Computed values

When CH4N2Se [Pmc21, No. 26] (sheared by +3.6% between the [100] and [001] axes) is calculated with r2SCAN, the harmonic average of the effective mass of holes over crystal directions is 1.193 m0.